Q: What does r2SCAN meta-GGA give for TcNaCl6 (R-3m, rhombohedral)?
A: The volume is 30.0 Å³/atom.

Q: What does r2SCAN+rVV10 give for Bi2AuAgSr2 (P-4m2, tetragonal)?
A: The volume is 29.8 Å³/atom.

Q: What does r2SCAN+D3(BJ) give for titanium dibromide (C2/m, monoclinic)?
A: The volume is 23.4 Å³/atom.

Q: What does r2SCAN meta-GGA give for Pt3Ni3CoFe (C2/m, monoclinic)?
A: The volume is 12.9 Å³/atom.

Q: What does r2SCAN meta-GGA give for LuAu4 (I4/m)?
A: The volume is 18.6 Å³/atom.

Task: estimate the DFT (PBEsol) result for RuIr3 (Fmmm, orthorhombic).
Answer: volume 13.9 Å³/atom

Task: estimate the MACE-MPA-0 (machine-learned potential) result for Pd4CuO8 (R3m, rhombohedral).
Answer: volume 12.9 Å³/atom

Task: estimate the DFT (PBEsol) result for hafnium monoxide (P-62m, hexagonal).
Answer: volume 12.3 Å³/atom

Q: What does PET-OMAD-S (machine-learned potential) give for Al2MoW (P4mm, tetragonal)?
A: The volume is 15.1 Å³/atom.

Task: estimate the DFT (PBEsol) result for Al2InGaTeSeS2 (Pm).
Answer: volume 26.9 Å³/atom

Q: What does DFT (PBEsol) give for MnFe4Ni2Ga (Amm2) (remark: doubtful)?
A: The volume is 11.0 Å³/atom.

Task: estimate the DFT (PBEsol) result for NbTaZnSr3O9 (P3m1, trigonal).
Answer: volume 12.8 Å³/atom

Task: estimate the DFT (PBEsol) result for Ga4Co3 (C2/m, monoclinic).
Answer: volume 12.7 Å³/atom

Q: What does Stillinger-Weber (force field) give for Zn8Se4Te3S (R3m, rhombohedral)?
A: The volume is 24.6 Å³/atom.

Task: estimate the vdW-DF3-opt2 result for Al3Co4SiGe4 (I-42m, tetragonal).
Answer: volume 14.4 Å³/atom

Q: What does DFT (PBEsol) give for In5AsP3Sb (P1)?
A: The volume is 27.4 Å³/atom.